Computed values

2H-MoS2 (P63/mmc) with a substitutional Ta_Mo density of 5.8×10²⁰ cm⁻³ (3.12% of the Mo sublattice), bulk layered structure, periodically repeated neutral impurities, r2SCAN+rVV10 lattice of the pure host, spin-orbit coupling not included by TASK on r2SCAN+rVV10 geometries (remark: not checked against measurements) → energy difference between the valence band edge and the Fermi level (Ev − EF) 0.305 eV, depth of the Fermi level below the CBM 1.486 eV
GaAlAs2 (P-4m2) with Be on 12.5% of the Al sites (1.4×10²¹ cm⁻³), ordered alloy, periodic array of neutral dopants, at the undoped r2SCAN lattice, no spin-orbit coupling by LAK on r2SCAN geometries (remark: not checked against measurements) → Fermi level depth below the valence band maximum (undoped host, rigid-band approximation, same hole concentration) 0.285 eV, D(EF) for rigid bands of the pure host at matched hole density 7.7e+21 per eV per cm³